Calculated properties

Q: What does r2SCAN give for intermetallic La2YNi2 (space group #65)?
A: The formation energy per atom is -0.20 eV per atom.

Q: What does r2SCAN give for Na2FeNiAs2 (sodium iron nickel arsenide) (space group #115)?
A: The formation energy per atom is -0.42 eV per atom.

Task: estimate the r2SCAN result for intermetallic Sc3Fe7Al2 (space group #166).
Answer: formation energy per atom -0.21 eV per atom

Task: estimate the r²SCAN+U result for Ba2PrWO6 (barium praseodymium tungsten oxide) (space group #12).
Answer: formation energy per atom -3.03 eV per atom

Task: estimate the r²SCAN+rVV10 result for C12H8O4 (space group #15).
Answer: formation energy per atom -0.35 eV per atom

Q: What does r2SCAN give for Li2CoCrS4 (space group C2/m)?
A: The formation energy per atom is -1.07 eV per atom.

Q: What does r2SCAN give for Tl2FePuO8 (space group P-1)?
A: The formation energy per atom is -1.47 eV per atom.

Task: estimate the r2SCAN result for HfNbGe (hafnium niobium germanide) (space group #62).
Answer: formation energy per atom -0.70 eV per atom